Simulation summary

Compound	Case	Method	Remark	Result
inward hopping of N atoms at the stepped (10-15) facet of Ru	θ_N = 1.0 atoms/nm², lowest surface minimum → lowest subsurface minimum ≤ 2.15 Å deep	r2SCAN+rVV10 + harmonic transition-state theory on rescaled rev-vdW-DF2 geometries and vibrations	the same calculation in rev-vdW-DF2 missed its lab check	log₁₀ rate constant (s⁻¹) at 200 °C -6.0; log₁₀ rate constant (s⁻¹) at 300 °C -2.7; log₁₀ rate constant (s⁻¹) at 400 °C -0.4
inward nitrogen diffusion at ScSi(010) (Sc-terminated)	setting with b > a > c, 1.7 N per nm², inward path from the most stable surface site to the most stable site up to 2.15 Å deep	RPBE + harmonic transition-state theory on rescaled rev-vdW-DF2 geometries and vibrations	not checked against measurements; run without spin, though it may be magnetic	log₁₀ rate constant (s⁻¹) at 200 °C -5.3; log₁₀ rate constant (s⁻¹) at 300 °C -2.1; log₁₀ rate constant (s⁻¹) at 400 °C 0.1
vitreous Hf2Si2O5N2	reaction Hf-O + H2 → Hf-H + H-O of one molecule with one Hf-O bond, at one 1.96 Å bond picked for a low transition state, with the attacked Hf bonded to 4 O and 2 N, and the leaving O to 1 Si and 1 Hf at an angle of 131° to the bond	transition-state theory on r2SCAN+rVV10	not checked against measurements; a learned potential made the glass; the search is unsure in glasses with a metal; the attacked bond doesn't fully break; no tunnelling or back reaction	decadic logarithm of the rate coefficient in s⁻¹ for a molecule in the site neighbouring the bond at 400 °C 7.5; log10 per-bond rate (s⁻¹, equilibrated with 1 bar of gas, 400 °C) -1.4; decadic logarithm of the rate coefficient in s⁻¹ for a molecule in the site neighbouring the bond at 900 °C 9.5; log10 per-bond rate (s⁻¹, equilibrated with 1 bar of gas, 900 °C) 1.9